Simulation summary

bare Rh(111), O atom (bonded to C, and to 2 Rh of the surface) of intact adsorbed acetone, coverage 1.01 per nm² / RPBE ΔSCF on r2SCAN+rVV10 geometries (remark: not checked against measurements) / core-level O 1s binding-energy shift (relative to O bonded to C in gaseous acetone, after adding the adsorbate-free surface's work function) -2.29 eV
Si2N2O (Cmc21), Zn on Si's site, charge -2, atom: O with 1 Si at 1.56 Å and 1 Zn at 1.88 Å, 1.9 Å from the defect / r2SCAN ΔSCF (remark: such values missed their lab check) / O 1s core-level shift (CLS) referenced to the ideal bulk crystal -3.45 eV / initial-state contribution to the O 1s core-level shift relative to the perfect crystal -3.06 eV / final-state relaxation contribution to the O 1s BE shift from the perfect-lattice value -0.39 eV
a-InGaZnO₄ obtained at a quenching rate of 3 K ps⁻¹, O atom (of a hydroxyl; neighbours Ga at 1.98 Å (which has 5 O), Ga at 2.04 Å (5 O), Zn at 2.40 Å (5 O); H at 0.963 Å; 0.96 Å from the defect) at interstitial H (charge -1; as a hydroxyl; nearest metals Ga at 2.6 Å, Ga at 2.6 Å, Zn at 3.1 Å, Zn at 3.1 Å and Zn at 3.2 Å) / HSE06 ΔSCF on r2SCAN geometries (remark: a learned potential made the glass; metals trap two of the electrons, and in HSE06 such forms are almost never as stable as charge +1; includes a lasting rearrangement of the glass; without the cell's charged background, about 0.2 eV higher per unit of positive charge) / O 1s binding energy relative to the average for oxygen in the defect-free film 1.61 eV
(101) face of alpha-cristobalite SiO₂ carrying 4.9 hydroxyls per square nanometre as single silanols, O atom (in C2H7HfO2S; bonded to C and Hf; one of 2 alike) of the adsorbed product of the step O-Hf(OMe)3* + H2S → O-Hf(OMe)2(SH)* + MeOH (earlier: Hf(OMe)4 monomer binds at O-H and loses OMe as MeOH), coverage 0.61 per nm² / HSE06 ΔSCF on r2SCAN+rVV10 geometries (remark: not checked against measurements; the product may have lower forms) / EB(O 1s) − EB(O 1s of O bonded to C and Hf in Hf(OMe)4 gas) 0.30 eV
amorphous In-Ga-O with In:Ga = 1:2, O atom (neighbours Ga at 1.86 Å (which has 5 O), In at 2.01 Å (5 O), In at 2.21 Å (5 O)), defect-free, quenched sample 2 / r2SCAN ΔSCF (remark: not checked against measurements; a learned potential made the glass) / O 1s binding energy relative to the average for oxygen in the defect-free film -0.32 eV
a-InGaZnO (In:Ga:Zn = 3:1:2), O atom (neighbours Zn at 1.93 Å (which has 5 O), In at 2.10 Å (6 O), In at 2.16 Å (5 O), In at 2.21 Å (5 O)), defect-free, quenched sample 3 / r2SCAN ΔSCF (remark: not checked against measurements; a learned potential made the glass) / O 1s binding energy relative to the average for oxygen in the defect-free film -0.31 eV
Mo(110) surface with a 1/2 ML (2×1) oxygen overlayer in threefold sites, O atom (in C5MoO5; bonded to C; 3.6 Å above the adsorbate-free surface's top heavy atom; one of 2 alike) of reacted Mo(CO)6 (split into C5MoO5 (on Mo and O) and CO (on Mo)), coverage 0.89 per nm² / PBEsol ΔSCF on r2SCAN+rVV10 geometries (remark: not checked against measurements; other products may be lower) / O 1s XPS chemical shift (work function of the adsorbate-free surface added) from O bound to C in gas-phase molybdenum hexacarbonyl -1.92 eV
HfZrO₄ (hafnium zirconium oxide) (Pc), silicon-hydrogen pair (Si_Hf–Hᵢ), polar orthorhombic phase, Hf and Zr in alternate (001) planes, charge -1, atom: O with 1 Hf at 2.07 Å and 2 Zr at 2.07 to 2.15 Å, 2.2 Å from the defect / PBEsol ΔSCF on r2SCAN geometries (remark: such values missed their lab check) / ΔEB(O 1s) relative to the same site in the perfect lattice -0.85 eV / O 1s core-level binding energy shift relative to the average over O sites in the perfect crystal -0.62 eV